## NbN in P-6m2, Ni migration by the vacancy mechanism, on N's site, paired with a vacancy of N
r²SCAN results
QTAIM charge of Ni in the ground-state configuration: -1.07 e
magnetic moment of Ni in the lowest-energy state: 0 μB
relaxation volume in the lowest-energy state: 9.1 Å³
d_min(Ni-Nb) in the lowest-energy configuration: 2.24 Å
d_min(Ni-N) in the lowest-energy configuration: 2.76 Å

## an extra Ni atom in hydrogenated amorphous silicon carbonitride (SiCN:H) with 21% H, charge 0, mean over cells' lowest sites
r²SCAN results
remark: the glass is a bond-switching model; the guest binds to a flaw of the glass in some cells
Bader charge of Ni: -0.11 e
total magnetisation: 0.0 μB

## Ni interstitial in a-Zr2Al2O7, charge +2, mean over cells' lowest sites
r²SCAN results
remark: a learned potential made the glass
Bader charge of Ni: 1.26 e
total magnetisation: 2 μB

## TiSi in Pnma, Ni diffusion by exchange with a vacancy, on Ti's site, paired with a vacancy of Ti, axes b < c < a
r²SCAN results
net Bader charge of the Ni atom in the transition state: -0.10 e
magnetic moment of Ni at the transition state: 0 μB
V_rel (saddle point): -0.3 Å³
minimum Ni-Si distance at the transition state: 2.45 Å
minimum Ni-Ti distance at the transition state: 3.19 Å